Simulation summary

1. BaLaCuS₃ in P2₁/m: r2SCAN, of the electrons alone optical index n 2.370, linear birefringence 0.214
2. TiO(SO₄) in Cc: r2SCAN, of the electrons alone, at long wavelengths optical index n 1.888, linear birefringence 0.205
3. TiPN₃ in Cc: r2SCAN, of the electrons alone, at long wavelengths optical index n 2.385, linear birefringence 0.371
4. Sr₇ClF₁₃ in P6̄: r2SCAN, of the electrons alone, at long wavelengths optical index n 1.539, linear birefringence 0.001
5. GeTaN₃ in C2/m: r2SCAN, of the electrons alone, at long wavelengths optical index n 2.874, linear birefringence 0.394
6. pyrochlore-type WO₃: r2SCAN, of the electrons alone, at long wavelengths optical index n 2.310, linear birefringence 0.000; vs experimental value: WO3 (P21/c): refractive index = 2.5 (single crystal, 298 K, mean of principal indices, modified Chaulnes method), size of the birefringence = 0.42 (single crystal, 298 K, maximum birefringence, modified Chaulnes method)
7. o-P₂O₅: r2SCAN, of the electrons alone, at long wavelengths optical index n 1.560, linear birefringence 0.045; vs experimental value: refractive index = 1.589 (orthorhombic, at 589 nm, greatest principal value, metastable phase), size of the birefringence = 0.044 (orthorhombic (metastable))
8. ThNBr in P4/nmm: r2SCAN, of the electrons alone, at long wavelengths (remark: relaxed again to a c axis 8% longer than its try's) optical index n 2.320, linear birefringence 0.246
9. Ca₂SbO₃(OH)₃ in Cm: r2SCAN, of the electrons alone, at long wavelengths optical index n 1.719, linear birefringence 0.026
10. Ba₂NdSbO₆ in R3̄: r2SCAN, of the electrons alone, at long wavelengths optical index n 2.004, linear birefringence 0.016
11. Na₅AgGe₂S₇ in C2/c: r2SCAN, of the electrons alone, at long wavelengths optical index n 2.073, linear birefringence 0.048
12. delafossite CuInO₂ in R3̄m: r2SCAN, of the electrons alone optical index n 2.234, linear birefringence 0.203